Computed values

1. pristine Cu(111), surface Cu atom (bonded to 9 Cu, and to Cl of the adsorbate; 0.1 Å above the adsorbate-free surface's top heavy atom) beside intact adsorbed HfCp2Cl2, areal coverage of 1.14 per square nanometer: r²SCAN ΔSCF on r²SCAN+rVV10 geometries (remark: its lab check passed, but had no case like this) Cu 2p3/2 core-level binding energy (CLBE, Fermi-level reference, aligned to one measured peak) 932.56 eV, XPS chemical shift of Cu 2p3/2 from the substrate component -0.25 eV, initial-state Cu 2p3/2 chemical shift referenced to the substrate signal -0.32 eV, ΔBE_final(Cu 2p3/2) vs. substrate peak 0.07 eV